First-principles data

| compound | symmetry | system | method | remark | result | lab value |
|---|---|---|---|---|---|---|
| tetragonal CuAuZr4 | I422, No. 97 | - | DFT-HSE06 | - | E_f -0.20 eV atom⁻¹ | - |
| tetragonal Ti2YGe2 | I4/mmm, No. 139 | - | PET-OMat-S (machine-learned potential) | - | bulk modulus K 95 GPa | - |
| Hf2PbSiO8 | Cmm2 | - | DFT-PBEsol | - | hole effective mass (harmonic mean over directions) 1.988 mₑ; polycrystalline shear modulus in the Voigt-Reuss-Hill approximation 100.1 GPa; Hill Young's modulus E_H 259.4 GPa; Poisson's ratio from the Hill-averaged bulk and shear moduli 0.296; longitudinal sound velocity v_l (polycrystalline) 6.322 km/s | - |
| ErPtBi | F-43m | +2% biaxial strain in the (001) plane, other dimensions held | DFT-HSE06 | - | electronic DOS in a window of about ±0.2 eV centered on the Fermi energy 0.028 states/eV per atom; spin polarization near the Fermi level -0.66 %; largest local spin magnetic moment μ_spin 2.986 Bohr magnetons | - |
| tetragonal ZnMnSe2 | P-4m2, No. 115 | - | rVV10 | not the ground state | bulk modulus K 27 GPa | Zn0.5Mn0.5Se (alloy): bulk modulus = 55 GPa (ultrasonic) |
| rhombohedral ordered PbS0.4Se0.6 | R3m, No. 160 | - | TM | - | hole effective mass (harmonic mean over directions) 0.634 mₑ | - |
| monoclinic ordered FrAu3Se1.5S0.5 | Cm, No. 8 | - | DFT-r2SCAN | - | volume 32.0 Å^3/atom | - |
| delta-SnAu | P63/mmc, No. 194 | +3% uniaxial strain along [1-100], other dimensions held | HISS | - | electronic DOS in a window of about ±0.2 eV centered on the Fermi energy 0.306 states/eV per atom; average Fermi velocity 12.00 10⁵ m/s; strain energy per atom 5.953 meV/atom; uniaxial tensile stress (negative in compression) 2.815 GPa | - |